Computed values

[HSE06] Pb2Lu in I4/mmm, (100)-oriented surface, 11.5 Å film: computed bandgap energy = 0.00 eV